DFT results

formula, symmetry, system, observed, method, remark, result
LuAuSi, P-6m2, +0.75% uniaxial strain along [0001], -, r²SCAN, -, density of states within about 0.2 eV of the Fermi level 0.239 states/eV per atom
Cu3AgPb2S4Se2, "P1, No. 1", on the lattice of Cu3AgSn2S4Se2, -, PBEsol, -, density of states within about 0.4 eV of the Fermi level 0.571 states/eV per atom
Ag8In3Sb, "R3m, No. 160", -, -, PET-MAD-S 1.6 (machine-learned potential), -, formation energy 0.1 eV/atom
Ti2Mo3, R-3m, -, -, r2SCAN+SOC, -, density of states within about 0.2 eV of the Fermi level 0.949 states/eV per atom
Zr3TiS8, "Cmmm, No. 65", -, -, PBE0, -, theoretical band gap 1.7 eV
Cs2KVBr6, "Fm-3m, No. 225", -, -, AM05, -, spin polarisation near the Fermi level 100 %; largest spin moment on one atom 2.046 μB
Sr2Zn4Ga3Sn, "P-4m2, No. 115", -2.4% biaxial strain in the (110) plane, -, PBEsol, -, theoretical band gap 0.0 eV
CuSc4MnSe8, "R3m, No. 160", -, -, r2SCAN+rVV10, -, magnetic moment 0.3 μB/atom
CsCdIrCl6, P312, -, -, HSE06, doubtful: it includes the strain energy of another functional's geometry, formation energy -1.2 eV/atom
Pd7Ni, "Fm-3m, No. 225", spins alternating (001) planes, -, PBEsol, -, theoretical band gap 0.0 eV
GeSi5, Fmm2, on the lattice of SnSi5, -, HSE06, -, theoretical smallest direct gap 0.849 eV
Ba5YC6, C2/m, -, -, MACE-MPA-0 (machine-learned potential), without LO-TO splitting, highest zone-center phonon 299 cm-1
MgAgAlSe3, "Cm, No. 8", "-3% uniaxial strain along [010], other dimensions held", -, HSE06, -, "theoretical smallest direct gap 1.980 eV; hole mass (harmonic mean over directions) 0.851 m_e; energy relative to the unstrained cell 6.009 meV/atom; uniaxial stress, positive in tension -2.576 GPa"
PtSe2, P21/c, -, -, HSE06, -, theoretical smallest direct gap 1.983 eV
Ir5Au, "Cmmm, No. 65", +2% biaxial strain in the (100) plane, -, r²SCAN, -, longest distance from Au to its first shell of neighbours 2.861 Å; strain normal to the (100) plane -1.823 %
Rb2UBr6, "Fm-3m, No. 225", "+4.5% biaxial strain in the (001) plane, other dimensions held", -, PBEsol+SOC, doubtful, density of states within about 0.2 eV of the Fermi level 0.702 states/eV per atom
FeSe2 (iron diselenide), "C2/m, No. 12", -, FeSe2 (Pnnm): band gap = 0.9 eV, HSE06, -, theoretical band gap 1.4 eV
ZrPd3Ge2Si2, "Pm, No. 6", on the lattice of ZrCo3Ge2Si2, -, PBEsol, -, mean distance to the nearest neighbour 2.405 Å; mean distance from the Pd site to its first shell of neighbours 2.461 Å
CaTaNbIr3, I4/mmm, -, -, SCAN+rVV10, doubtful: it includes the strain energy of another functional's geometry, formation energy -0.5 eV/atom
perovskite-type Mn4C, -, +3.6% uniaxial strain along [001], -, PBEsol+DMFT, -, theoretical band gap 0.0 eV
Y3ScGeBiTe2, "Pm, No. 6", -, -, r²SCAN, -, lattice constant a 7.457 Å; lattice constant b 4.286 Å; lattice constant c 7.457 Å; density 6.246 g/cm³; mean distance to the nearest neighbour 2.933 Å; β of the conventional cell 108.8 °
B2PAs, "I-42d, No. 122", -, -, PET-MAD-S 1.6 (machine-learned potential), -, formation energy -0.3 eV/atom
Sc4RuAg3, "P4/mmm, No. 123", -, -, PBEsol, without LO-TO splitting, highest zone-center phonon 295 cm-1
Nb15In, "Pm-3m, No. 221", -, -, r²SCAN, -, lattice constant a 6.628 Å; density 8.604 g/cm³; mean distance to the nearest neighbour 2.833 Å